First-principles data

Crystal	Space group	Case	expt.	Functional	Result
Mg2CdSe3	Cc	N interstitial (N_{i})	-	r²SCAN+rVV10, against HSE06's band edges	defect's donor level, below the conduction-band bottom 1.79 eV; defect's acceptor level, above the valence-band top 2.09 eV; defect's deepest level, from the nearer band edge 1.10 eV
CO2	Pa-3	-	density = 1.53 g/cm³ (solid)	r²SCAN+rVV10	density 1.82 g/cm³; energy above competing phases -215 meV/atom; cohesive energy 5.83 eV/atom
ZrVW	Imma	(1 1 2) surface	-	r2SCAN meta-GGA	surface energy 2.59 J/m²
HfTa3Ga2	Fmm2	-	-	r2SCAN meta-GGA	formation energy -0.36 eV per atom